DFT results

Crystal & Space group & System & Theory & E$_{vac}$ − E$_{CBM}$ [eV] \\
\hline
tetragonal SnGe$_{2}$ & I4$_{1}$/amd & (001) face, 13.5 Å film, hydrogen-capped & r2SCAN+D3(BJ)+SOC & 4.09 \\
monoclinic zirconium disulfide & P2$_{1}$/m & (100) face, 14.4 Å film & HSE06 & 4.61 \\
monoclinic Pb$_{2}$SeTe & P2/m & (110) face, 7.7 Å film & HSE12 & 3.82 \\
monoclinic CaLa$_{2}$HfO$_{6}$ & P2$_{1}$/c & (010) face, 9.0 Å film & GGA-PBEsol & 2.07 \\